First-principles data

| crystal | symmetry | system | theory | remark | energy of formation [eV/atom] |
|---|---|---|---|---|---|
| ordered Mg$_{0.75}$Hg$_{0.25}$Se | Pm, #6 | - | DFT-PBEsol | - | -0.95 |
| Hg$_{6}$S$_{5}$Se | P3m1, #156 | - | DFT-PBEsol | - | -0.20 |
| Bi4Se3S3 | - | sheet | MACE-MPA-0 (machine-learned potential) | - | -0.26 |
| Sn2Zn3O5 | Imm2 | - | AM05 | - | -1.31 |
| zirconium niobium titanium silicide (ZrNbTi$_{2}$Si$_{4}$) | Pmm2, #25 | - | DFT-PBEsol | - | -0.56 |
| intermetallic PdNi | Pm$\bar{3}$m, #221 | - | DFT-r2SCAN | doubtful: it includes the strain energy of another functional's geometry | 0.07 |
| ordered In$_{0.5}$Ga$_{1.5}$O$_{3}$ | R3, #146 | - | DFT-r2SCAN | doubtful: it includes the strain energy of another functional's geometry | -2.01 |
| intermetallic CuRhAl | Pmmm, #47 | - | DFT-PBEsol | - | -0.26 |